Bi12SiO20 (I23), Eu on Bi's site, in the growth that favours it most
functional: r2SCAN with HSE06 band edges
formation energy with Fermi level at valence band top (charge 0): 0.72 eV
formation energy with Fermi level at valence band top (charge -1): 3.09 eV
formation energy with Fermi level at valence band top (charge -2): 6.95 eV

Ti2SnO6 (P-31m), Sb on Sn's site
functional: HSE06 hybrid DFT
transition level above valence band (+1/-1): 3.06 eV
transition level below conduction band (+1/-1): 0.41 eV

NaAu(CN3S2)2·3H2O (P-1, triclinic), (001) slab, outermost layer H, subsurface O
functional: r2SCAN+rVV10
surface energy: 0.3 J/m2

CuY3GeSe7 (P63, hexagonal), Cr-for-Cu substitution (CrCu)
functional: r2SCAN with HSE06 band edges
remark: further charges may be stable
zero phonon line (hole capture at charge +1): 1.09 eV
relaxation energy (hole capture at charge +1): 0.54 eV
mean phonon energy (hole capture at charge +1): 17 meV
lower bound on the Huang Rhys factor (hole capture at charge +1): 32.6
classical barrier to nonradiative capture (hole capture at charge +1): 0.14 eV
emission peak if radiative (hole capture at charge +1): 0.55 eV